## CuMgVO4(OH) (P2_12_12_1), temperature: 300
Boltzmann equation in r²SCAN results
mean width of the phonons, as a share of their frequency, in r2SCAN at 300 K: 2.3 %
share of the lattice thermal conductivity that is tunnelling between modes at 300 K by the Boltzmann equation in r2SCAN: 15.97 %

## Cs2CdSnTe4 (C2/c), temperature: 300
Boltzmann equation in r²SCAN results
mean width of the phonons, as a share of their frequency, in r2SCAN at 300 K: 13.6 %

## EuTa2WS6 (Amm2), temperature: 300
Boltzmann equation in r²SCAN results
mean width of the phonons, as a share of their frequency, in r2SCAN at 300 K: 0.4 %
share of the lattice thermal conductivity that is tunnelling between modes at 300 K by the Boltzmann equation in r2SCAN: 0.95 %

## K7NaSn2Ge6 (Pa-3), temperature: 300
Boltzmann equation in r²SCAN results
mean width of the phonons, as a share of their frequency, in r2SCAN at 300 K: 16.2 %